Calculated properties

Task: estimate the WC result for Al5GaN3As3 in P3m1.
Answer: density of states within about 0.4 eV of the Fermi energy 0.098 states/eV per atom